formula	case	method	remark	result
gaseous Al(iBu)3	name: triisobutylaluminium (TIBA)	binary-encounter-Bethe (BEB) theory on Hartree-Fock orbitals with an ωB97M-V threshold	not checked against measurements	total electron-impact ionization cross section at 70 eV 35.5 Å²; total electron-impact ionization cross section at 100 eV 34.3 Å²; total electron-impact ionization cross section at 200 eV 26.9 Å²; total electron-impact ionization cross section at 500 eV 15.6 Å²; total electron-impact ionization cross section at 1000 eV 9.41 Å²
GaEt3 adsorbed on hydroxylated wurtzite ZnO(0001), with 5.6 bridging OH per nm²	coverage 0.92 per nm², intact	r2SCAN+rVV10	the slab has an unscreened polarization field; at best metastable, as a reacted form is lower in r2SCAN+rVV10; a bond of the surface opens	energy cost of deforming the surface to its adsorbed geometry 0.75 eV; adsorbate deformation energy 0.44 eV; interaction energy of the deformed adsorbate and surface -3.08 eV; nonlocal dispersion contribution to the adsorption energy -0.60 eV